- HfTi2C3 (#12): DFT (LDA) (remark: doubtful: it includes the strain energy of another functional's geometry) ΔH_f -0.9 eV/atom